DFT results

O diffusion along the Σ11 [1-10] symmetric tilt boundary with a (332) boundary plane in fcc Cu by r²SCAN (remark: this method missed its lab check) => substitutional O energy relative to the most stable O site there 0.37 eV, relative energy of interstitial O, referenced to the most stable O state there 0.00 eV